Calculated properties

r2SCAN meta-GGA run on V_O–S pair near the orthorhombic Hf0.5Zr0.5O2(100)/amorphous SiO2 heterointerface, d = 0.7 Å from interface 1, in the o-Hf0.5Zr0.5O2 region (remark: one site in one model; shallow levels aren't counted; the defect moves or rebonds away from this site; includes a wider rearrangement of the stack; a more oxidized form may be more stable) finished: stable charge with the Fermi level at the VBM of orthorhombic Hf0.5Zr0.5O2 = 6 e, stable charge with the Fermi level at the CBM of orthorhombic Hf0.5Zr0.5O2 = 0.00 e
HSE06 hybrid DFT run on interstitial oxygen close to the interface of o-Hf0.5Zr0.5O2(100) with amorphous Al2O3, within amorphous Al2O3, 4.1 Å off interface 1, attached to 3 Al in charge state q = 0, to 3 Al in charge state q = -2 (remark: one site in one model; shallow levels aren't counted; the defect moves or rebonds away from this site) finished: stable charge with the Fermi level at the VBM of orthorhombic Hf0.5Zr0.5O2 = 0.00 e, stable charge with the Fermi level at the CBM of orthorhombic Hf0.5Zr0.5O2 = -2 e